First-principles data

Calculations on rhombohedral Co<sub>2</sub>FeGeO<sub>6</sub> [R3] with r2SCAN+U yield a mean on site force constant (Co) of 338 N/m, a mean on site force constant (Fe) of 236 N/m, a mean on site force constant (Ge) of 395 N/m and a mean on site force constant (O) of 247 N/m.
Calculations on WOF3 [P212121] with r2SCAN+U yield a mean on site force constant (W) of 701 N/m, a mean on site force constant (O) of 277 N/m and a mean on site force constant (F) of 165 N/m.
With DFT (r2SCAN), we obtain for monoclinic BaN<sub>6</sub> [P2<sub>1</sub>/m] a mean on site force constant (Ba) of 83 N/m and a mean on site force constant (N) of 691 N/m.
Calculations on B31 RhSi with DFT (r2SCAN) yield a mean on site force constant (Rh) of 214 N/m and a mean on site force constant (Si) of 184 N/m.
Calculations on cubic Pd<sub>3</sub>S<sub>4</sub>Y [Pm-3n] with DFT (r2SCAN) yield a mean on site force constant (Y) of 53 N/m, a mean on site force constant (Pd) of 155 N/m and a mean on site force constant (S) of 150 N/m.
Calculations on orthorhombic Dy<sub>2</sub>S<sub>4</sub>Sr [Pnma] with DFT (r2SCAN) yield a mean on site force constant (Sr) of 64 N/m, a mean on site force constant (Dy) of 139 N/m and a mean on site force constant (S) of 103 N/m.
Calculations on cubic perovskite BRh<sub>3</sub>Y with DFT (r2SCAN) yield a mean on site force constant (Y) of 130 N/m, a mean on site force constant (Rh) of 169 N/m and a mean on site force constant (B) of 203 N/m.
Calculations on rhombohedral Li<sub>2</sub>NbO<sub>6</sub>Ta [R3] with DFT (r2SCAN) yield a mean on site force constant (Li) of 49 N/m, a mean on site force constant (Ta) of 527 N/m, a mean on site force constant (Nb) of 499 N/m and a mean on site force constant (O) of 223 N/m.
Calculations on rhombohedral Bi<sub>8</sub>Se<sub>9</sub> [R-3m] with r2SCAN+rVV10 yield a mean on site force constant (Bi) of 84 N/m and a mean on site force constant (Se) of 70 N/m.
Calculations on Ni2In-type AlZr<sub>2</sub> with DFT (r2SCAN) yield a mean on site force constant (Zr) of 125 N/m and a mean on site force constant (Al) of 114 N/m.
Calculations on orthorhombic Ca<sub>2</sub>GeO<sub>4</sub> [Fddd] with DFT (r2SCAN) yield a mean on site force constant (Ca) of 135 N/m, a mean on site force constant (Ge) of 593 N/m and a mean on site force constant (O) of 219 N/m.
With DFT (r2SCAN), we obtain for Ba2ZnS2F2 [P-4m2] a mean on site force constant (Ba) of 107 N/m, a mean on site force constant (Zn) of 80 N/m, a mean on site force constant (S) of 83 N/m and a mean on site force constant (F) of 69 N/m.
With DFT (r2SCAN), we obtain for InAlMoO6 [P42nm] a mean on site force constant (In) of 270 N/m, a mean on site force constant (Al) of 262 N/m, a mean on site force constant (Mo) of 566 N/m and a mean on site force constant (O) of 238 N/m.
Calculations on orthorhombic MgO<sub>5</sub>Ti<sub>2</sub> [Cmc2<sub>1</sub>] with DFT (r2SCAN) yield a mean on site force constant (Mg) of 193 N/m, a mean on site force constant (Ti) of 350 N/m and a mean on site force constant (O) of 223 N/m.
Calculations on Ca3Al3TaSi2O14 [P321] with DFT (r2SCAN) yield a mean on site force constant (Ca) of 107 N/m, a mean on site force constant (Al) of 420 N/m, a mean on site force constant (Ta) of 558 N/m, a mean on site force constant (Si) of 760 N/m and a mean on site force constant (O) of 294 N/m.
With DFT (r2SCAN), we obtain for Na5AmO6 [C2/m] a mean on site force constant (Na) of 68 N/m, a mean on site force constant (Am) of 834 N/m and a mean on site force constant (O) of 160 N/m.
With DFT (r2SCAN), we obtain for monoclinic CaF<sub>8</sub>In<sub>2</sub> [C2/m] a mean on site force constant (Ca) of 150 N/m, a mean on site force constant (In) of 319 N/m and a mean on site force constant (F) of 115 N/m.
With DFT (r2SCAN), we obtain for monoclinic La<sub>3</sub>O<sub>12</sub>Sc<sub>4</sub>Y [Pm] a mean on site force constant (La) of 193 N/m, a mean on site force constant (Y) of 184 N/m, a mean on site force constant (Sc) of 268 N/m and a mean on site force constant (O) of 158 N/m.
Calculations on monoclinic F<sub>4</sub>MnZn [P2<sub>1</sub>/c] with r2SCAN+U yield a mean on site force constant (Zn) of 170 N/m, a mean on site force constant (Mn) of 167 N/m and a mean on site force constant (F) of 100 N/m.
Calculations on Tm2Cu2O5 [Pna21] with DFT (r2SCAN) yield a mean on site force constant (Tm) of 235 N/m, a mean on site force constant (Cu) of 208 N/m and a mean on site force constant (O) of 185 N/m.
With r2SCAN+rVV10, we obtain for cubic KNa<sub>2</sub>Sb [Fm-3m] a mean on site force constant (K) of 29 N/m, a mean on site force constant (Na) of 28 N/m and a mean on site force constant (Sb) of 49 N/m.
With r2SCAN+U+rVV10, we obtain for monoclinic Bi<sub>2</sub>Cl<sub>3</sub>FeO<sub>7</sub>Se<sub>2</sub> [P2<sub>1</sub>/m] a mean on site force constant (Bi) of 135 N/m, a mean on site force constant (Fe) of 237 N/m, a mean on site force constant (Se) of 502 N/m, a mean on site force constant (Cl) of 58 N/m and a mean on site force constant (O) of 205 N/m.
With DFT (r2SCAN), we obtain for monoclinic Sc<sub>3</sub>Se<sub>2</sub>Si [C2/c] a mean on site force constant (Sc) of 105 N/m, a mean on site force constant (Si) of 159 N/m and a mean on site force constant (Se) of 117 N/m.
Calculations on orthorhombic CaLu<sub>2</sub>O<sub>4</sub> [Pnma] with DFT (r2SCAN) yield a mean on site force constant (Ca) of 107 N/m, a mean on site force constant (Lu) of 265 N/m and a mean on site force constant (O) of 163 N/m.
Calculations on monoclinic Ca<sub>4</sub>Nb<sub>2</sub>O<sub>9</sub> [P2<sub>1</sub>/c] with DFT (r2SCAN) yield a mean on site force constant (Ca) of 137 N/m, a mean on site force constant (Nb) of 484 N/m and a mean on site force constant (O) of 189 N/m.
With r2SCAN+rVV10, we obtain for hexagonal Ba<sub>2</sub>Bi<sub>2</sub>Mn<sub>2</sub>O [P6<sub>3</sub>/mmc] a mean on site force constant (Ba) of 68 N/m, a mean on site force constant (Mn) of 111 N/m, a mean on site force constant (Bi) of 83 N/m and a mean on site force constant (O) of 132 N/m.
With r2SCAN+rVV10, we obtain for Ba3OTe2 [Pnma] a mean on site force constant (Ba) of 74 N/m, a mean on site force constant (O) of 75 N/m and a mean on site force constant (Te) of 56 N/m.
With r2SCAN+U, we obtain for tetragonal Mg<sub>2</sub>MnO<sub>4</sub> [P4<sub>1</sub>22] a mean on site force constant (Mg) of 196 N/m, a mean on site force constant (Mn) of 489 N/m and a mean on site force constant (O) of 238 N/m.
With DFT (r2SCAN), we obtain for rhombohedral AsOYZn [R-3m] a mean on site force constant (Y) of 167 N/m, a mean on site force constant (Zn) of 99 N/m, a mean on site force constant (As) of 156 N/m and a mean on site force constant (O) of 137 N/m.
With DFT (r2SCAN), we obtain for scheelite-type KO<sub>4</sub>Ru a mean on site force constant (K) of 36 N/m, a mean on site force constant (Ru) of 918 N/m and a mean on site force constant (O) of 238 N/m.
Calculations on rhombohedral CsNdTe<sub>2</sub> [R-3m] with r2SCAN+rVV10 yield a mean on site force constant (Cs) of 28 N/m, a mean on site force constant (Nd) of 90 N/m and a mean on site force constant (Te) of 68 N/m.
With r2SCAN+U, we obtain for orthorhombic Ag<sub>2</sub>F<sub>5</sub>Fe [Immm] a mean on site force constant (Ag) of 58 N/m, a mean on site force constant (Fe) of 325 N/m and a mean on site force constant (F) of 101 N/m.